CdNiCrO$_4$ in Imma
functional: r2SCAN+U
net magnetic moment: 0.6 μB/atom

TaC in P6$_3$/mmc
functional: r2SCAN
bulk modulus: 336 GPa
experiment: TaC (Fm-3m): bulk modulus = 330 GPa

RbCoS2 in I-42d
functional: r2SCAN
theoretical band gap: 0.0 eV

LiSbF$_6$ in P312
functional: PBE
volume: 13 Å³/atom

Ho$_{24}$Ni$_{15}$B$_5$ in P3
functional: a learned potential, on a structure that the potential relaxed and DFT didn't
volume by a learned potential, on a structure that it relaxed and DFT didn't: 19.69 Å³ per atom
formation energy by a learned potential, on a structure that it relaxed and DFT didn't: -0.334 eV per atom
energy above rivals by a learned potential, on a structure that it relaxed and DFT didn't: 91 meV per atom

HfTi$_2$Nb$_4$P in Cmcm, spin polarization neglected
functional: r2SCAN
density: 8.09 g/cm³
cohesive energy: 6.05 eV/atom
states at Fermi level: 0.981 per eV per atom

Ba4Fe4O11 in Cmmm
functional: r2SCAN+U
formation energy: -2.3 eV/atom

LiNb3Ir3Ga3 in Imm2
functional: r2SCAN
formation energy: -0.6 eV/atom

Co$_8$O(PO$_4$)$_4$Cl$_3$ in P1
functional: r2SCAN+U
remark: the magnetic order is undecided
net magnetic moment: 0.2 μB/atom

SrAl$_2$Se$_4$ in I422
functional: HSE06
theoretical band gap: 4.0 eV

Li$_2$Fe$_2$(SO$_4$)$_2$F$_3$ in P1, element: Li
functional: r2SCAN+U
energy above rivals once emptied of Li: 114 meV per atom

Ni$_3$In$_4$Ga$_3$ in Im$\bar{3}$m
functional: r2SCAN
density: 7.98 g/cm³
cohesive energy: 3.37 eV/atom
states at Fermi level: 0.19 per eV per atom

BaMg3In in I4mm
functional: r2SCAN
density: 3.48 g/cm³
cohesive energy: 2.12 eV/atom
states at Fermi level: 0.56 per eV per atom

KNaV2N4 in Pmma
functional: mBJ
theoretical excess of the least direct gap over the band gap in mBJ: 0.00 eV

HgMnWBr$_7$ in C2
functional: r2SCAN+U+rVV10
largest atomic moment: 4.51 μB
magnetisation: 0.00 T
lead of parallel spins over the best other order: -188.1 meV per magnetic atom

Ba$_2$CdH$_6$ in P$\bar{3}$m1
functional: HSE06
volume: 15 Å³/atom